Simulation summary

Crystal  Space group  Case  Functional  Remark  Result
GaN  -  B-vacancy pair (B_Ga–V_Ga), net spin moment: 3 μB for charge 0, 2 μB for charge -1, metastable defect configuration for charge -1  DD-r2SCAN  the spin is unsure; such values missed their lab check  vertical emission energy if radiative (electron capture at charge 0) 1.38 eV; vertical photoionization energy (electron release from charge -1) 2.50 eV; vertical emission energy if radiative (hole capture at charge -1) 1.20 eV; vertical photoionization energy (hole release from charge 0) 2.31 eV
gas-phase dissociation Hf(NH2)2(NMe2) → Hf(NH2)2 + NMe2  -  -  ωB97M-V//ωB97X-D3(BJ)  not checked against measurements; the spin-orbit correction may lower a closed shell slightly too much  bond dissociation energy at 0 K 3.70 eV
OH-terminated amorphous HfO2 (6.7 OH nm⁻²)  -  reaction [C4H9S]* + Hf(NMe2)4 → NMe2* + [C4H9S]Hf(NMe2)3 (Hf(NMe2)4 = tetrakis(dimethylamido)hafnium) at a full inhibitor layer of butanethiol (bound by BuSH + OH* → C4H9S* + H2O; 3.3 per nm²), less one molecule per cell,, surface cell area 1.19 nm², p = 10 Pa  transition-state theory on ωB97M-V//r2SCAN+rVV10  not checked against measurements; from a constrained structure, not a true saddle; one patch of a glass that a learned potential made; the products lie above the transition state; the top may be a constrained point on the way into the layer; with estimated vibrations  log10 of the rate constant of the reaction from the adsorbed state in s⁻¹ (250 °C) 8.1
gas-phase reaction SnH3(OH) → SnH2(OH) + H  -  -  a collision-limit estimate on r2SCAN-D4//PBE0-D3(BJ)  not checked against measurements  log10 of an upper bound on the high-pressure rate constant in s⁻¹ (200 °C) -16.0; log10 of an upper bound on the high-pressure rate constant in s⁻¹ (300 °C) -10.2; log10 of an upper bound on the high-pressure rate constant in s⁻¹ (400 °C) -6.2
hydrogenated a-SiCN containing 39 atom % H (Si36N22C28H54 supercell)  -  reaction Si-CH3 + CH3OH → Si-OCH3 + CH4 of one molecule with one Si-CH3 bond, averaged over 3 representative bonds  r2SCAN on r2SCAN+rVV10 geometries  the same calculation in r2SCAN+rVV10 missed its lab check on reaction energies; the glass is a bond-switching model  reaction energy (from the free gas and the empty glass, with the by-product removed to the gas, negative if favourable) -1.28 eV
NH3 on unpassivated GaAs(110)  -  non-dissociative adsorption, θ = 0.74 nm⁻²  RPBE-D3//r2SCAN+rVV10  the same calculation in r2SCAN+rVV10 missed its lab check  adsorption energy (negative if bound) -1.07 eV
aqueous reaction Si(NHSiH3)3-NH2 + HF + HCl (Si–N cleavage, silicon nitride cluster model)  -  associative reaction path, 1 M etchant as a preformed complex, 3 added explicit waters  PBE0-D3(BJ)/SMD//B3LYP-D4  this method missed its lab check; ωB97M-V's Si-N barriers are far below those from measured etch rates  Gibbs energy barrier at 25 °C (largest rise from the reactants or any minimum reached first) 40.5 kJ/mol; log10 of the Eyring rate per bond in s⁻¹ (25 °C, 1 mol/L of preassociated etchant) 5.7
the aqueous equilibrium [ZrCl3(OH)(H2O)2] ⇌ [ZrCl3(OH)2(H2O)]⁻ + H⁺  -  -  ωB97M-V/SMD//B3LYP-D4 with no outer waters and a literature proton hydration energy  this method missed its lab check; the method's mean absolute error on like measurements is 4.1 log units  pKa at 25 °C -0.7; standard Gibbs energy of reaction at 25 °C -4.1 kJ/mol
beta-Si3N4  -  As interstitial  DFT-HSE06  a lower state may be missing; the host's gap may be too narrow; this method missed its lab check  transition level above valence band (-1/-3) 4.35 eV; transition level below conduction band (-1/-3) 1.41 eV
ScAl3  Pm-3m  Sc monovacancy  DFT-r2SCAN  -  relaxation volume (216-site supercell) -6.4 Å³; distance from the vacant site to the nearest Al atom 2.82 Å
gaseous HfH(N(CH3)2)2Cp  -  -  ωB97X-D3(BJ)  -  dipole moment 1.88 D
a-In-Ga-O (cation ratio In:Ga = 1:2)  -  O atom (of a hydroxyl; neighbours Ga at 1.95 Å (which has 5 O), In at 2.29 Å (5 O); H at 0.972 Å; 0.97 Å from the defect) at interstitial H (charge -1; as a hydroxyl; nearest metals Ga at 2.4 Å, In at 2.5 Å, In at 2.8 Å, Ga at 2.9 Å and Ga at 3.0 Å)  HSE06 ΔSCF on r2SCAN geometries  a learned potential made the glass; it may ionize in a larger cell; metals trap two of the electrons, and in HSE06 such forms are almost never as stable as charge +1; without the cell's charged background, about 0.2 eV higher per unit of positive charge  core-level O 1s binding-energy shift (relative to its element's mean in the defect-free film) 1.14 eV